First-principles data

Q: What does r2SCAN+rVV10 give for one Mn atom on free-standing monolayer GaS with one S vacancy in the upper face (remark: not checked against measurements; leaving the opening costs more)?
A: The penetration barrier through the sheet from the most stable site is 2.54 eV.

Task: estimate the HSE06 on r2SCAN+rVV10 geometries result for a free-standing rutile (P42/mnm) TiO2(101) slab with 6 cation layers (after in-plane lattice relaxation, areas referred to the as-cut slab, bare surfaces) (remark: this method missed its lab check; the k-mesh can miss a band edge).
Answer: IE from the bulk valence band edge (two-face mean) 7.60 eV